DFT results

With r²SCAN+rVV10, we obtain for Ba2TeO5 (C2/c) a ρ of 6.36 g/cm^3, a formation energy with respect to competing phases of 40 meV atom⁻¹ and a cohesive energy of the solid of 4.99 eV per atom. Calculations on Ti2Sn3 (Cmce) with r²SCAN yield a ρ of 7.17 g/cm^3, a formation energy with respect to competing phases of -12 meV atom⁻¹, a cohesive energy of the solid of 4.13 eV per atom and an electronic DOS g(EF) of 0.39 per eV per atom. Calculations on Ag2Ga2Te3Se (C2) with r²SCAN+rVV10 yield a ρ of 5.92 g/cm^3, a formation energy with respect to competing phases of 9 meV atom⁻¹ and a cohesive energy of the solid of 3.17 eV per atom. With r²SCAN, we obtain for CuGaCl4 (P-42c) a ρ of 3.05 g/cm^3, a formation energy with respect to competing phases of -32 meV atom⁻¹ and a cohesive energy of the solid of 3.10 eV per atom. With r²SCAN+rVV10, we obtain for Sr2SiS4 (P21/m) a ρ of 3.26 g/cm^3, a formation energy with respect to competing phases of -65 meV atom⁻¹ and a cohesive energy of the solid of 4.84 eV per atom. In the lab, it shows a density of 3.18 g/cm³ (monoclinic, direct density measurement). Calculations on Sr2Cu3O5 (Cmmm) with r²SCAN+U yield a ρ of 5.61 g/cm^3 and a formation energy with respect to competing phases of 10 meV atom⁻¹. With r²SCAN, we obtain for TmCoSi2 (Cmcm) a ρ of 7.56 g/cm^3, a formation energy with respect to competing phases of 6 meV atom⁻¹ and an electronic DOS g(EF) of 0.42 per eV per atom. With r²SCAN+U, we obtain for Mg3MnO4 (Cmmm) a ρ of 4.08 g/cm^3 and a formation energy with respect to competing phases of 21 meV atom⁻¹. Calculations on CaMgAl3 (I-4m2) with r²SCAN yield a ρ of 2.18 g/cm^3, a formation energy with respect to competing phases of 23 meV atom⁻¹, a cohesive energy of the solid of 3.12 eV per atom and an electronic DOS g(EF) of 0.23 per eV per atom. With r²SCAN, we obtain for Hg2CdS3 (Cc) a ρ of 6.54 g/cm^3, a formation energy with respect to competing phases of 24 meV atom⁻¹ and a cohesive energy of the solid of 2.22 eV per atom. With r²SCAN, we obtain for MgMn2SnO6 (R3) a ρ of 5.40 g/cm^3, a formation energy with respect to competing phases of 55 meV atom⁻¹ and a cohesive energy of the solid of 5.00 eV per atom. With r²SCAN+rVV10, we obtain for SnO2 (Fdd2) a ρ of 4.22 g/cm^3, a formation energy with respect to competing phases of 594 meV atom⁻¹ and a cohesive energy of the solid of 4.41 eV per atom. Measurements on SnO2 (P42/mnm) find a cohesive energy of 1381.1 kJ/mol (enthalpy of atomisation at 298.15 K). Measurements on SnO2 (tetragonal, P42/mnm) find a density of 7 g/cm³. With r²SCAN+rVV10, we obtain for TlSe-type TlInS2 a ρ of 6.29 g/cm^3, a formation energy with respect to competing phases of 30 meV atom⁻¹ and a cohesive energy of the solid of 3.47 eV per atom. With r²SCAN+U, we obtain for Zn3MnFe8O16 (P-4m2) a ρ of 5.21 g/cm^3 and a formation energy with respect to competing phases of 0 meV atom⁻¹. With r²SCAN, we obtain for TbMn4Si2 (Cmmm) a ρ of 6.61 g/cm^3, a formation energy with respect to competing phases of 21 meV atom⁻¹ and an electronic DOS g(EF) of 0.32 per eV per atom. With r²SCAN, we obtain for kappa-Al2O3 a ρ of 3.77 g/cm^3, a formation energy with respect to competing phases of 25 meV atom⁻¹ and a cohesive energy of the solid of 6.42 eV per atom. Measurements on it find a density of 3.72 g/cm³ (κ). Measurements on Al2O3 (phase not stated) find a cohesive energy of 734.05 kcal/mol (enthalpy of atomisation at 298.15 K).